Simulation summary

| compound | system | method | remark | result |
|---|---|---|---|---|
| p(2×2) asymmetric-dimer model of clean Si(100) | one impact of a neutral 25 eV Ne atom, incidence along the surface normal, impact parameter 1.79 Å with respect to first-layer Si and 0.84 Å with respect to Si at 1.4 Å depth, surface temperature 0 K, depth counted downward from the top host atom | r2SCAN molecular dynamics | one trajectory, not a mean | slab kinetic energy at 208.4 fs 5.68 eV; slab kinetic energy at 544.4 fs 6.27 eV |
| p(2×2) buckled-dimer model of the bare Si0.5Ge0.5(100) surface | one impact of a neutral 50 eV Ar atom, normal incidence, impact parameters 0.68 Å to Ge (4.4 Å deep) and 1.25 Å to Si (5.8 Å deep), slab at 0 K, depth measured from the topmost host atom, positive inward | r2SCAN molecular dynamics | one trajectory, not a mean | slab kinetic energy at 536.8 fs 3.98 eV |